formula	symmetry	case	functional	remark	result	measured
trigonal Hf3WAl2C2	P3m1	Si_C (next to 3 Hf and 3 W), 1 of 8 replaced	PBEsol	-	density of states within about 0.4 eV of the Fermi level 0.338 states/eV per atom	-
triclinic AlIn3P2As2	P1	-	r²SCAN	-	formation energy -0.45 eV/atom	-
Zn4Sn2SiGeO12	R3	-	PBEsol	doubtful: it includes the strain energy of another functional's geometry	formation energy -1.76 eV/atom	-
ilmenite sodium bismuthate	R-3	Hg_Na, 1 of 6 replaced	PBE	-	calculated widest gap near the Fermi level 0.386 eV; calculated gap between filled and empty levels 0.000 eV	undoped NaBiO3 (R-3): band gap = 2.53 eV